Calculations on shandite (Ni3Pb2S2) (r2SCAN lattice parameters and atomic positions) with PBEsol + Boltzmann transport with a constant relaxation time (remark: the same calculation in r2SCAN missed its lab check on Hall coefficients for a constant mean free path) yield an ordinary weak-field Hall coefficient at 295 K (negative if electron-like) (field along a) of -22.1 ×10⁻¹⁰ m³/C, an ordinary weak-field Hall coefficient at 295 K (negative if electron-like) (field along c) of -22.1 ×10⁻¹⁰ m³/C and an ordinary weak-field Hall coefficient at 295 K (negative if electron-like) (averaged over directions) of -22.1 ×10⁻¹⁰ m³/C.
With PBEsol + Boltzmann transport with a constant relaxation time, we obtain for LaAuBi2 in P4/nmm (r2SCAN lattice parameters and atomic positions) (remark: the same calculation in r2SCAN missed its lab check on Hall coefficients for a constant mean free path; without dispersion, so weakly bound layers or chains may lie too far apart; may not be converged; so anisotropic that a polycrystal's value can lie far from the mean) an ordinary weak-field Hall coefficient at 295 K (negative if electron-like) (field along a) of -6.56 ×10⁻¹⁰ m³/C, an ordinary weak-field Hall coefficient at 295 K (negative if electron-like) (field along c) of -1.32 ×10⁻¹⁰ m³/C and an ordinary weak-field Hall coefficient at 295 K (negative if electron-like) (averaged over directions) of -4.81 ×10⁻¹⁰ m³/C.
With r²SCAN + Boltzmann transport with a constant mean free path, we obtain for Y3Rh3Ga8 in Immm (r2SCAN structure, axes a < b < c) (remark: this method missed its lab check; the mean Hall coefficient's sign depends on the scattering that is assumed; the bands' parts of the mean Hall coefficient nearly cancel, so unequal scattering could change even its sign) an ordinary weak-field Hall coefficient at 295 K (negative if electron-like) (field along a) of -3.32 ×10⁻¹⁰ m³/C, an ordinary weak-field Hall coefficient at 295 K (negative if electron-like) (field along b) of 3.04 ×10⁻¹⁰ m³/C, an ordinary weak-field Hall coefficient at 295 K (negative if electron-like) (field along c) of 2.52 ×10⁻¹⁰ m³/C and an ordinary weak-field Hall coefficient at 295 K (negative if electron-like) (averaged over directions) of 0.748 ×10⁻¹⁰ m³/C.
Calculations on LiPt in P-6m2 (r2SCAN structure) with r²SCAN + Boltzmann transport with a constant mean free path (remark: this method missed its lab check; the mean Hall coefficient's sign depends on the scattering that is assumed; so anisotropic that a polycrystal's value can lie far from the mean) yield an ordinary weak-field Hall coefficient at 295 K (negative if electron-like) (field along a) of -1.63 ×10⁻¹⁰ m³/C, an ordinary weak-field Hall coefficient at 295 K (negative if electron-like) (field along c) of 1.14 ×10⁻¹⁰ m³/C and an ordinary weak-field Hall coefficient at 295 K (negative if electron-like) (averaged over directions) of -0.707 ×10⁻¹⁰ m³/C.